Crystal & Space group & System & Theory & Remark & Maximum site-projected spin moment [μB] \\
\hline
KFeF3 & Pm-3m & O substituting for F, 8.33% O & PBEsol & doubtful: the result may have an error that comes from the set-up or the analysis & 3.612 \\
Ba2RuAlO6 & R-3m, #166 & - & rev-vdW-DF2 & not the ground state & 1.834 \\